Calculated properties

At the HSE06 ΔSCF level, an O atom (bonded to 3 Hf at 2.05 to 2.21 Å; 3.1 Å from the defect's centre; 3.4 Å into the amorphous HfO2 from the interface) at an O vacancy with added 2 F (charge 0; 1.4 Å into the amorphous HfO2 from the interface) in a stack of bilayer of a-HfO2 on top of a-InGa3Zn2O8 (remark: atoms' shifts narrowly missed their lab check; one small model of the interface; includes a wider rearrangement of the stack) shows a ΔBE (O 1s, same atom, with defect minus without) of -0.58 eV.